Simulation summary

Crystal, Symmetry, Case, Functional, Remark, Isotropic hyperfine constant a(²⁹Si) [MHz], b(²⁹Si) (A∥ = a + 2b) [MHz]
4H-SiC, P63mc, "defect pair of Sc on the Si site and B on the C site, 4H polytype, charge -1, spin 1/2, on the hexagonal site of C and the quasi-cubic site of Si, about Cs symmetry, nucleus: Si with 3 C at 1.88 to 1.89 Å and 1 B at 1.90 Å, 1.9 Å from the atom with the most spin, mean of 2 alike", r²SCAN on HSE06 geometries, the isotropic part lacks core polarization, 29.0, 0.87